Simulation summary

Calculations on Hg on Ga's site in zinc-blende GaP (F-43m) (charge 0, spin 1/2, about Cs symmetry, nucleus: P with 3 Ga at 2.33 to 2.34 Å and 1 Hg at 2.54 Å, with the most spin) with HSE06 (remark: probably depends on the cell's size; sensitive to the k-mesh; the isotropic part lacks core polarization) yield a principal ³¹P hyperfine value (smallest in size) of -10.1 MHz, a principal ³¹P hyperfine value (middle in size) of -10.9 MHz and a principal ³¹P hyperfine value (largest in size) of 229 MHz.